{"formula": "HfZrNi4Cu6", "sg": "Immm", "xc": "mBEEF", "remark": "doubtful: it includes the strain energy of another functional's geometry", "energy of mixing ΔE_mix (reference states: ZrNi2Cu3 and HfNi2Cu3, both in space group P6/mmm) [meV/atom]": -0.098}